interface between Au (111) and Li3PO4 (110) / r2SCAN+rVV10 with HSE06 band edges / electron barrier height: 5.60 eV
Pr2BiO2 (I4/mmm), partner: Mg(0001), face: (0 0 1) / r²SCAN / W_adh with Mg(0001) (DFT, r²SCAN): 1.25 J/m^2 / r2SCAN wetting ratio with Mg(0001): 1.027
GaAs–InxGa1−xP (x = 0.375) heterointerface on GaAs(001) / HSE06 with spin–orbit coupling / conduction-band edge of In0.375Ga0.625P above that of GaAs: 0.225 eV / valence-band edge of GaAs above that of In0.375Ga0.625P: 0.422 eV / computed bandgap of GaAs: 1.30 eV / computed bandgap of In0.375Ga0.625P: 1.95 eV
bilayer with GeI2 on top of PtSSe / r2SCAN+rVV10 with HSE06 band edges (remark: this method failed a lab check: barrier for holes) / valence-band edge of PtSSe above that of GeI2: 0.280 eV
tetragonal InGaSb2 (100) [zincblende (110)]/zircon-type HfSiO4 (101) stack / r2SCAN+rVV10 with HSE06 band edges / valence-band edge of InGaSb2 above that of HfSiO4: 3.59 eV / conduction-band edge of InGaSb2 above that of HfSiO4: -3.59 eV
orthorhombic GdAlO3 (100)/tetragonal HfO2 (100) interface / r2SCAN+rVV10 / separation work: 2.29 J/m^2 / smallest cross-interface atomic separation: 2.13 Å / interfacial dipole shift: -0.641 eV
Fm-3m Pt(100) on Pnna GeAsSe(001) / r2SCAN+rVV10 (remark: this method failed a lab check: work of separation) / separation work: 1.92 J/m^2
bilayer with Mg(OH)2 on top of Sb2Te3 / r2SCAN+rVV10 with HSE06 band edges / conduction-band edge of Mg(OH)2 above that of Sb2Te3: 3.40 eV
R-3c Al6Ge5(11-20) on R-3m Ba2NF(0001) / r2SCAN+rVV10 / separation work: 1.34 J/m^2 / smallest cross-interface atomic separation: 1.75 Å / interfacial dipole shift: 1.88 eV
Pd (100)/ML MoSe2 contact / r2SCAN+rVV10 with HSE06 band edges (remark: this method failed a lab check: a barrier's change between two contacts, against spectra) / electron barrier height: 1.00 eV / hole barrier height: 0.805 eV
rhombohedral MoS2 (0001)/TiO2 (101) (P42/mnm) interface / r2SCAN+rVV10 / separation work: 0.377 J/m^2 / smallest cross-interface atomic separation: 2.99 Å / interfacial dipole shift: -0.174 eV
orthorhombic BiInO3 (110)/cubic Ge (100) stack, lattice match 2 / r2SCAN+rVV10 with HSE06 band edges / valence-band edge of BiInO3 above that of Ge: -2.07 eV / conduction-band edge of BiInO3 above that of Ge: 1.10 eV
tetragonal ZrSiSe (001)/rock-salt ThSe (100) interface / r2SCAN+rVV10 / separation work: 0.949 J/m^2 / smallest cross-interface atomic separation: 3.04 Å / Φ(ZrSiSe) − Φ(ThSe): 2.36 eV
Pm-3m CoGa(110) on F-43m NbFeSb(110) / r2SCAN+rVV10 / smallest cross-interface atomic separation: 2.45 Å / interfacial dipole shift: 1.23 eV
ordered W0.1875Mo0.8125 (Amm2) / r²SCAN / magnetic moment: 0.00 μ_B/atom
bilayer with Bi2Te2Se on top of GaSe / r2SCAN+rVV10 with HSE06 band edges / conduction-band edge of Bi2Te2Se above that of GaSe: -1.60 eV